We ran r²SCAN on TiAl2 [No. 180] (fixed TiSi2 cell) (remark: without LO-TO splitting) and found that its ω_max(Γ) is 441 cm-1.